First-principles data

Compound; System; Theory; Remark; Result
the gas-phase dissociation n-C3F7OCF=CF2⁺ → n-C3F7 + CF2CFO⁺; parent molecule: perfluoro(propyl vinyl ether); ωB97M-V//ωB97X-D3(BJ); not checked against measurements; D(0 K) 2.31 eV
Sc-doped wurtzite GaN with Sc on 33.3% of cation sites; (0001) layer biaxially strained by -2%, one Ga32Sc16N48 quasirandom cell, no configurational averaging; GGA-PBEsol; the same calculation in r2SCAN+rVV10 missed its lab check; "ion-clamped dielectric constant perpendicular to c 6.17; ε∞,∥ 6.40"